monoclinic HfO₂ (No. 14), Sc_Hf-S_O pair, charge 0, spin 1/2, on the O site with 3 Hf at a mean 2.08 Å, about C1 symmetry, nucleus: O with 4 Hf at 2.15 to 2.26 Å, 2.84 Å from the atom with the most spin
functional: r²SCAN on HSE06 geometries
remark: this charge is never the stable one
¹⁷O NQCC: -0.57 MHz
integrated spin magnetization in the atom's Voronoi volume: 0.049 electrons

α-Al2O3 (R-3c), C on O's site next to Ge on Al's site, charge 0, spin 1/2, about C1 symmetry, nucleus: O with 1 Ge at 1.89 Å and 3 Al at 1.89 to 1.97 Å, 2.92 Å from the atom with the most spin
functional: r²SCAN on HSE06 geometries
¹⁷O NQCC: -3.46 MHz
integrated spin magnetization in the atom's Voronoi volume: 0.017 electrons

tetragonal rutile SnO₂, Ni_Sn, charge +1, spin 1/2, about C2v symmetry, nucleus: O with 1 Ni at 1.93 Å and 2 Sn at 2.30 Å, with the most spin
functional: r²SCAN on HSE06 geometries
¹⁷O NQCC: -6.05 MHz
integrated spin magnetization in the atom's Voronoi volume: 0.670 electrons

HfZrO₄ (No. 7), Ta_Hf-Al_Hf pair, polar orthorhombic phase, Hf and Zr in alternate (001) planes, charge -1, spin 1/2, about C1 symmetry, nucleus: O with 1 Ta at 2.11 Å, 2 Zr at 2.13 to 2.27 Å and 1 Hf at 2.27 Å, 2.11 Å from the atom with the most spin
functional: r²SCAN on HSE06 geometries
¹⁷O NQCC: 0.91 MHz
integrated spin magnetization in the atom's Voronoi volume: 0.039 electrons